{"compound": "diamond cubic silicon", "system": "Ge_Si–Feᵢ center, charge +1, spin 3/2, about Cs symmetry, nucleus: Si with 4 Si at 2.35 to 2.39 Å and 1 Fe at 2.78 Å, 2.78 Å from the atom with the most spin, mean of 2 alike", "method": "hybrid DFT (HSE06)", "remark": "the isotropic part lacks core polarization", "isotropic ²⁹Si hyperfine coupling a [MHz]": -4.28, "axial ²⁹Si hyperfine coupling b (A∥ = a + 2b) [MHz]": 0.72}